Simulation summary

Within PBEsol+DMFT, TaVSn2Se8 (P-1) is found to have a theoretical band gap of 0.00 eV.

Within HSE06 hybrid DFT, Ag2SnGeSi2P6 (P1) (remark: doubtful) is found to have a theoretical band gap of 0.35 eV.